Formula  System  Method  Remark  Calculated supercell bandgap at the Γ point prior to insertion of the molecule [eV]  Calculated cell bandgap at the Γ point with the molecule adjacent, prior to reaction [eV]  Calculated electronic gap of the cell at k = 0 in the transition state (TS) [eV]  Calculated Γ-point band gap of the product supercell [eV]
low-k organosilicate glass (SiCOH) with a 1:1 CH3:Si ratio (Si22C22O33H66 supercell)  reaction Si-CH3 + HF → Si-F + CH4 of one molecule with one Si-CH3 bond, at one 1.84 Å bond picked as typical, with the attacked Si bonded to 3 O and 1 C, and the leaving C to 3 H and 1 Si at angles of 110°, 111° and 112° to the bond  r2SCAN+rVV10  the glass is a bond-switching model  5.89  5.93  5.82  5.90
hydrogenated amorphous silicon-carbon alloy (a-SiC:H) with 42 at.% H (model composition Si40C44H60)  reaction Si-Si + NH3 → Si-NH2 + H-Si of one molecule with one Si-Si bond, at one 2.47 Å bond picked for a low transition state, with the attacked Si bonded to 3 C and 1 Si, and the leaving Si to 3 C and 1 Si at angles of 101°, 110° and 119° to the bond  PBE0-D3(BJ) on r2SCAN+rVV10 geometries  the glass is a bond-switching model  4.67  4.54  3.46  4.78